Crystal, Case, Theory, Remark, Work function after adsorption [eV]
clean Ir(111), "reacted W(CO)6 (split into C4O4W (on Ir) and 2 × CO (on Ir)), coverage 0.98 × 10¹⁴ cm⁻²", r2SCAN on r2SCAN+rVV10 geometries, other products may be lower, 5.81
clean Ru(0001), "adsorbed product of the step NMe2* → NMe* + CH3* (earlier: NMe2 is adsorbed alone), coverage 0.99 × 10¹⁴ cm⁻²", r2SCAN on r2SCAN+rVV10 geometries, the product may have lower forms, 4.29
bare W(110), "intact adsorbed trisilylamine, coverage 0.88 per nm²", r2SCAN on r2SCAN+rVV10 geometries, "partly dissociated, with a bond stretched by over 18%; at best metastable, as a reacted form is lower", 4.65
clean RuAl(110), "reacted O2 (split into 2 × O (on Al and Ru)), coverage 1.00 × 10¹⁴ cm⁻²", r2SCAN on r2SCAN+rVV10 geometries, other products may be lower, 5.00
clean Rh(111), "intact adsorbed pyridine, coverage 1.01 × 10¹⁴ cm⁻²", r2SCAN on r2SCAN+rVV10 geometries, -, 4.39
clean Cu(111), "intact adsorbed HfI4, coverage 1.14 × 10¹⁴ cm⁻²", r2SCAN on r2SCAN+rVV10 geometries, -, 4.36
"TiN(111), with a full layer of O in the places of the next N, and H on one O in three", "reacted AlMe2(OiPr) (turned into C5H14AlO (with H from the slab, on O)), coverage 1.08 per nm²", r2SCAN on r2SCAN+rVV10 geometries, an idealized termination; other products may be lower, 3.43
clean C54-TiSi2(001) slab, "intact adsorbed AlMe3, coverage 0.64 × 10¹⁴ cm⁻²", r2SCAN on r2SCAN+rVV10 geometries, "the thin slab distorts; the surface is metastable, as it has a lower form; a bond of the surface opens", 3.60
"Mo(110), with half a layer of O in threefold hollows (2×1)", "intact adsorbed BuSH, coverage 0.89 per nm²", r2SCAN on r2SCAN+rVV10 geometries, "at best metastable, as a reacted form is lower", 4.08
clean NiAl(110), "intact adsorbed OH, coverage 1.08 × 10¹⁴ cm⁻²", r2SCAN on r2SCAN+rVV10 geometries, -, 4.26
"NiSi(010) (clean surface, Pnma indexing, b = shortest axis)", "reacted Cl2 (split into 2 × Cl (on Si)), coverage 0.89 × 10¹⁴ cm⁻²", r2SCAN on r2SCAN+rVV10 geometries, "the thin slab distorts; the surface is metastable, as it has a lower form; other products may be lower", 5.07
clean Ta(110), "reacted acetic acid (split into C2H3O (on Ta) and OH (on Ta)), coverage 0.81 × 10¹⁴ cm⁻²", r2SCAN on r2SCAN+rVV10 geometries, other products may be lower, 4.16